formula, space group, system, theory, remark, result
SO2, Aea2, -, r2SCAN+D3(BJ), -, mean electron mass 2.41 m_e
BaPb2Te2Se, Immm, on the lattice of SrPb2Te2Se, r²SCAN, doubtful, hole mass (harmonic mean over directions) 0.224 m_e
Al3Pt2Co3, R-3m, -, PBEsol, -, volume 13.0 Å³/atom
L21 AlCu2Ti, -, -, SOGGA, -, density of states within about 0.2 eV of the Fermi level 0.425 states/eV per atom; mean Fermi velocity 4.939 10⁵ m/s; shear modulus (Hill average) 67.58 GPa; Young's modulus (Hill average) 176.5 GPa; elastic constant C11 191.9 GPa; elastic constant C12 131.4 GPa